Computed values

(11-20) rhombohedral LuSF surface (R-3m, rhombohedral), d_slab = 7.8 Å by MS-PBEl => ionization energy 5.6 eV
SrBiO2Br (P21/m), (110) surface, 10.8 Å film by GGA-PBEsol => ionization energy 5.9 eV
(0 1 0) monoclinic HgZn2Te3 surface (Cc, monoclinic), d_slab = 19.8 Å by GGA-PBEsol => ionization energy 5.0 eV
(0 1 0) monoclinic AgTl2CrCl6 surface (C2/m, monoclinic), d_slab = 10.3 Å by GGA-PBEsol => ionization energy 6.1 eV
(1 0 0) tetragonal ordered InP0.8As0.2 surface (I-4, tetragonal), d_slab = 9.3 Å by r²SCAN => ionization energy 4.7 eV
Rb2CdF2Cl2, (100)-cut slab, ~9 Å thick, indexed on the ordered crystal's axes, outermost Cd replaced by Cu by GGA-PBEsol => ionization energy 5.3 eV
CuZnGaSe3 (Cm), (010) surface, 7.9 Å film by r²SCAN => ionization energy 5.3 eV
(1 0 0) tetragonal BaSrCa2Sb2O surface (I4mm, tetragonal), d_slab = 9.6 Å by r2SCAN+rVV10 => ionization energy 2.6 eV
(11-20) rhombohedral SnZrBr6 surface (R-3, rhombohedral), d_slab = 10.2 Å by rMS-RPBEl => ionization energy 6.6 eV
Pt4SSe4Te3 (Pm), sheet, 1 layer by HISS (remark: doubtful) => ionization energy 5.3 eV
Sn4GeTe5 (I4), (110) surface, 13.9 Å film by WC => ionization energy 4.5 eV
(1 0 0) orthorhombic Ga2BN2P surface (Imm2, orthorhombic), d_slab = 6.4 Å by r²SCAN => ionization energy 5.6 eV